DFT results

CuGdO3 (Pnma) was studied in MACE-MPA-0 (machine-learned potential), where its lowest zone-centre optic mode frequency (negative when imaginary) equals 73.51 cm^-1.

Within PET-OMat-S (machine-learned potential), ordered Mg0.5Zn0.5Se (I-42d) is found to have a lowest zone-centre optic mode frequency (negative when imaginary) of 73.29 cm^-1.

PtPd4Cu4 (I4/mmm) was studied in EAM (force field), where its lowest zone-centre optic mode frequency (negative when imaginary) equals 102.8 cm^-1.

Hg3Ce (P6_3/mmc) was studied in MACE-MPA-0 (machine-learned potential), where its lowest zone-centre optic mode frequency (negative when imaginary) equals 16.75 cm^-1.